compound, system, functional, remark, initial-state O 1s core-level shift (CLS) from the mean O binding energy in the defect-free film [eV], "ΔEB(O 1s, initial state) with respect to the same site in the defect-free cell [eV]"
amorphous phase of InGaZnO4 (3 K/ps quench), "O atom (bonded to 2 In and 1 Ga; 3.13 Å from the defect) at an O vacancy (charge +2; the missing O was bonded to 1 In, 1 Ga and 1 Zn; nearest metals Zn at 2.2 Å, Ga at 2.5 Å, In at 2.7 Å, Ga at 3.2 Å and In at 3.4 Å)", r2SCAN, "not checked against measurements; a learned potential made the glass; without the cell's charged background, about 0.2 eV higher per unit of positive charge; with the core hole its sign may differ", 0.53, 0.62